Computed values

4H-SiC (P63mc), Cl on C's site next to vanadium (V, which isn't a vacancy) on Si's site, 4H polytype, charge -1, Cs symmetry, atom: the defect's Cl, with 3 Si and 1 V as neighbours / RPBE at r2SCAN's lattice / highest local vibrational mode (LVM) frequency with only this atom allowed to move: 293 cm⁻¹